Crystal	Space group	System	Functional	Result
Pt$_8$Ti	I4/mmm, tetragonal	$\mathrm{Lu_{Pt}}$ (next to 10 Pt and 2 Ti), site fraction 1/24	r²SCAN	lattice constant a 8.386 Å; lattice constant c 3.945 Å; mean distance from the doped site to its 12 nearest neighbours 2.808 Å; change in volume per atom 1.702 %
Ba3MnSn2O9	P-3m1	Nb substituting for Sn, 1 in 4	PBEsol	lattice constant a 5.720 Å; lattice constant c 7.018 Å; mean distance from the doped site to its 6 nearest neighbours 1.993 Å; change in volume per atom 0.769 %